Calculated properties

Calculations on an O vacancy (3.3 Å into the amorphous HfO2 from the electrode's outer plane; nearest its centre are O at 2.2 Å, Hf at 2.3 Å and O at 2.4 Å) in a stack of metal-insulator-metal structure with Ru(0001) electrodes and an amorphous HfO2 dielectric with PBEsol on r²SCAN geometries (remark: atoms' shifts narrowly missed their lab check; one small model of the interface; the stack has a lower, rebuilt form) yield a defect-induced initial-state ΔEB(O 1s) for one atom at a distance of 2.2 Å from the defect center of 0.49 eV, a defect-induced initial-state ΔEB(Hf 4f) for one atom at a distance of 2.3 Å from the defect center of 0.13 eV, a defect-induced initial-state ΔEB(O 1s) for one atom at a distance of 2.4 Å from the defect center of 0.16 eV, a defect-induced initial-state ΔEB(Hf 4f) for one atom at a distance of 2.4 Å from the defect center of 0.06 eV, a defect-induced initial-state ΔEB(Hf 4f) for one atom at a distance of 2.6 Å from the defect center of 0.01 eV and a defect-induced initial-state ΔEB(O 1s) for one atom at a distance of 3.0 Å from the defect center of 0.18 eV.